Simulation summary

According to HSE, Cr substituting for Bi in Bi2Al4O9 [Pbam] (1 in 4) has a lattice parameter a of 7.730 angstrom, a unit-cell edge length b of 8.000 angstrom, a cell parameter along the c axis of 5.715 angstrom, a mean dopant-site bond length (CN = 4) of 1.911 angstrom and a volume change per atom of -1.304 %.